CuAuZnGeS4 in I-4
functional: GGA-PBEsol
bulk modulus B0: 82 GPa

MgCdZn2Te4 in Cm
functional: GGA-PBEsol
bulk modulus B0: 44 GPa